PbMnCr2O8 in C2/m / r²SCAN+U / number of 3d electrons per chromium atom in filled states: 3.9 / centroid of the occupied Cr 3d PDOS (E_VBM = 0): -4.81 eV / number of 2p electrons per oxygen atom in filled states: 4.7 / centroid of the occupied O 2p PDOS (E_VBM = 0): -3.48 eV
dravite (NaMg3Al6Si6O18(BO3)3(OH)4) / DFT (r2SCAN) / number of 3p electrons per aluminum atom in filled states: 0.7 / centroid of the occupied Al 3p PDOS (E_VBM = 0): -4.40 eV / number of 1s electrons per hydrogen atom in filled states: 0.3 / centroid of the occupied H 1s PDOS (E_VBM = 0): -6.09 eV / number of 3p electrons per silicon atom in filled states: 0.9 / centroid of the occupied Si 3p PDOS (E_VBM = 0): -4.89 eV
Zn2InAl2 in I4/mmm / DFT (r2SCAN) / number of 3p electrons per aluminum atom in filled states: 2.5 / Al 3p-band center vs. E_F (occupied states): -3.87 eV
BaNiP in P21/c / DFT (r2SCAN) / number of 5p electrons per barium atom in filled states: 6.0 / Ba 5p-band center vs. E_F (occupied states): -13.91 eV / number of 3d electrons per nickel atom in filled states: 9.0 / Ni 3d-band center vs. E_F (occupied states): -2.13 eV / number of 3p electrons per phosphorus atom in filled states: 4.4 / P 3p-band center vs. E_F (occupied states): -3.38 eV